PBEsol run on RbTiPBr2 (#187) finished: near-Fermi-level density of states (DOS, window half-width ≈ 0.2 eV) = 0.264 states/eV per atom, Hill shear modulus = 8.59 GPa, E_Hill = 24.05 GPa, second-order elastic constant C11 = 51.31 GPa, second-order elastic constant C12 = 49.69 GPa, second-order elastic constant C13 = 18.41 GPa
PBE run on HfIrSi2 (#31), (100)-oriented surface, film thickness 12.1 Å finished: near-Fermi-level density of states (DOS, window half-width ≈ 0.2 eV) = 0.428 states/eV per atom
r2SCAN run on TiVCo2Si2 (#31), (100)-oriented surface, film thickness 5.4 Å finished: near-Fermi-level density of states (DOS, window half-width ≈ 0.2 eV) = 0.998 states/eV per atom
PBEsol run on TaC, thin (001)-oriented layer, slab thickness of about 13 Å finished: near-Fermi-level density of states (DOS, window half-width ≈ 0.2 eV) = 0.279 states/eV per atom